Calculated properties

With r2SCAN, we obtain for an extra F atom in amorphous Ta2N (mean over cells) (remark: not checked against measurements; a cell of the glass isn't fully settled; a learned potential made the glass) a zero-point correction to the activation energy of permeation (from F2 gas) of 0.02 eV.